1. amorphous oxide with a metal composition of In:Ga:Zn = 3:1:1, H atom (neighbours Ga at 1.66 Å (which has 4 O), In at 2.03 Å (4 O), In at 2.37 Å (5 O); nearest O at 2.18 and 2.44 Å) at an O vacancy with one H 2.8 Å away (charge -1; as H on metal; the missing O was bonded to 3 In and 1 Ga; the metals nearest to the vacant site are Ga at 1.4 Å, In at 2.0 Å, In at 2.5 Å, In at 3.6 Å and Ga at 3.9 Å): r²SCAN (remark: such values missed their lab check, which had only other elements; a learned potential made the glass; metals trap two of the electrons, and in HSE06 such forms are almost never as stable as charge +1) ²H C_Q 0.041 MHz, EFG asymmetry parameter η 0.50
2. amorphous indium zinc oxide with an atomic In:Zn ratio of 1:2, H atom (neighbours Zn at 1.71 Å (which has 3 O), In at 1.96 Å (5 O); nearest O at 2.69 and 2.70 Å) at an O vacancy holding one H (charge -1; as H on metal; the missing O was bonded to 2 In and 2 Zn; nearest metals Zn at 1.9 Å, In at 2.1 Å, In at 2.3 Å, Zn at 2.7 Å and Zn at 3.2 Å): r²SCAN (remark: such values missed their lab check, which had only other elements; a learned potential made the glass; it may ionize in a larger cell; metals trap two of the electrons, and in HSE06 such forms are almost never as stable as charge +1) ²H C_Q 0.066 MHz, EFG asymmetry parameter η 0.06